DFT results

Q: What does LDA give for the (010) surface of NaHClBr in Cm (8.8 Å film)?
A: The VBM depth below vacuum is 6.92 eV.

Q: What does r²SCAN give for the Ir2PtNiAl4(1 1 0) surface in P4mm (6.2 Å thick layer)?
A: The mean nearest-neighbour distance is 2.526 Å, the slab thickness between the outermost nuclei is 4.481 Å and the minimum distance between any two atoms is 2.394 Å.

Task: estimate the r²SCAN result for Sr16Cu15Pd in P-6m2.
Answer: a-axis length 8.578 Å and unit cell dimension c 15.78 Å

Task: estimate the WC result for a (10-10) thin film of Mo2GaC (thickness of about 8 Å, with substitution of the outermost Ga by Sn).
Answer: mean density of states in a window of roughly ±0.2 eV centred on E_F 0.677 states/eV per atom

Task: estimate the HSE12s result for a (10-10) film of Y6GaAs2 (about 14 Å thick (on the ordered crystal's own axes), with Sc for the outermost Y).
Answer: E_vac − E_F 2.91 eV

Task: estimate the PET-OMat-S (machine-learned potential) result for the CaMgAu4In2(11-20) surface in R-3m (9.5 Å thick layer).
Answer: surface formation energy 0.60 J/m2

Task: estimate the PBEsol result for a neutral O interstitial in Tl2InBiBr6 in R3 (30-atom cell).
Answer: largest host-atom relaxation distance 2.184 Å

Q: What does PBEsol give for MnPdAl2 in P4/mmm?
A: The mean density of states in a window of roughly ±0.4 eV centred on E_F is 0.490 states/eV per atom, the spin polarisation near the Fermi level is -38.48 % and the maximum local spin moment is 2.029 μ_B.